Task: estimate the DFT (r2SCAN) result for Sc2Se (space group Cmcm) (remark: metallic, and in good metals electrons carry most of the heat).
Answer: electron thermal conductivity ke at 300 K (WF law) 12 W/(m K), Pugh's ratio B/G 1.70, compressional wave velocity 5.59 km/s, speed of sound (transverse waves) 3.21 km/s, average speed of sound 3.57 km/s, θD 376 K and lower limit of lattice thermal conductivity 0.84 W/(m K)

Q: What does r²SCAN+rVV10 give for Er(NO3)3 (space group P21/c)?
A: The average Bader charge of Er is 2.30 e, the average Bader charge of N is 0.90 e and the average Bader charge of O is -0.56 e.

Q: What does DFT (r2SCAN) give for Mn2Co5SiB2 (space group P4/mbm)?
A: The nearest-neighbour Co–B distance is 2.01 Å, the nearest-neighbour Co–Si distance is 2.34 Å and the nearest-neighbour Mn–B distance is 2.38 Å.

Q: What does DFT (r2SCAN) give for Pd9Sb2Te (space group P4/mmm)?
A: The optical absorption per unit volume of a small spherical particle in water between 400 and 700 nm is 15 μm²/μm³ and the optical absorption per unit volume of a small spherical particle in water between 700 and 1350 nm is 4.6 μm²/μm³.

Task: estimate the DFT (r2SCAN) result for Y3GeO2 (space group Immm).
Answer: L* value 63, CIELAB red-green coordinate a* 3, CIELAB b* -1 and C* 3

Q: What does DFT (r2SCAN) give for Zn7Ga6 (space group R-3m)?
A: The optical absorption per unit volume of a small spherical particle in water between 400 and 700 nm is 3.6 μm²/μm³ and the optical absorption per unit volume of a small spherical particle in water between 700 and 1350 nm is 0.87 μm²/μm³.

Task: estimate the r²SCAN+rVV10 shifted to the HSE06 gap result for RbY2AgSe4 (space group Cmcm).
Answer: calculated energy difference ΔE (absorption onset minus band gap) 0.40 eV, threshold energy for direct absorption of 10 per micrometer 3.50 eV, direct absorption coefficient at 589 nm 0.00 per μm and maximum theoretical PV efficiency for a 0.5-micrometer-thick absorber (direct absorption only) 11.3 %

Task: estimate the DFT (r2SCAN) result for RbRhSeS (space group R3m).
Answer: average Bader charge of Rb 0.77 e, average Bader charge of Rh 0.47 e, average Bader charge of Se -0.51 e and average Bader charge of S -0.74 e